{"compound": "scandium sulfide (Sc₄S₃)", "space_group": "Cmmm", "method": "phonons alone in r2SCAN, at 300 K", "r2SCAN electron mean free path at 300 K, including any spin-orbit correction [nm]": 5.2, "electron-phonon resistivity ρe-ph at T = 300 K [μΩ-cm]": 47.00}
{"compound": "chalcopyrite AgAlSe2", "space_group": "I-42d", "method": "a model fitted to full electron-phonon transport (PBEsol, on bands fitted to HSE06's)", "maximum n-type power factor (direction-averaged, from a model fitted to full matrix elements) [μW/(cm K²)]": 6.3}